Ag2HfTiO5 (P1) by r2SCAN → formation energy from the elements -2.34 eV/atom